DFT results

## (La, Na) co-doped Ruddlesden-Popper Sr₅Ti₄O₁₃ (1 La and 1 Na on Sr sites per 2 formula units), most stable arrangement identified, P1 cell fully relaxed at 0 GPa
r2SCAN+rVV10 results
remark: not checked against measurements
mean bond length of Ti: 1.943 Å
shortest bond of Ti: 1.833 Å
effective coordination number of Ti: 5.8
largest displacement of Ti from its ideal site: 0.21 Å
largest displacement of O from its ideal site: 0.30 Å

## indium- and chlorine-doped TiO₂ anatase (1 In in place of titanium and 1 Cl in place of oxygen in 16 formula units), lowest-energy configuration found, zero stress, space group Pm
r2SCAN+rVV10 results
remark: not checked against measurements
mean bond length of Ti: 1.946 Å
effective coordination number of Ti: 5.7
mean bond length of In: 2.108 Å
effective coordination number of In: 5.2